Computed values

crystal  space group  method  result
RbKAs₂S₄  C2, monoclinic  r²SCAN+rVV10  E_form -0.74 eV atom⁻¹
Pb₂MgWO₆  Fm3̄m, cubic  r²SCAN shifted to the HSE06 gap  photon energy at which the direct absorption coefficient reaches 10 μm⁻¹ 4.41 eV; direct absorption coefficient at 589 nm 0.00 per μm; photovoltaic efficiency limit of a 0.5 μm film from direct optical transitions 0.0 %